{"formula": "MgMo5Te8", "sg": "F-43m", "xc": "r2SCAN", "Hill shear modulus [GPa]": 24.03, "Hill-averaged Young's modulus [GPa]": 65.80, "elastic modulus C11 [GPa]": 112.9, "elastic modulus C12 [GPa]": 69.28, "elastic modulus C44 [GPa]": 25.65}
{"formula": "C2H7N3Se2", "sg": "P-1", "xc": "rVV10", "Hill shear modulus [GPa]": 10.70, "Hill-averaged Young's modulus [GPa]": 27.75, "Hill-averaged Poisson ratio": 0.297}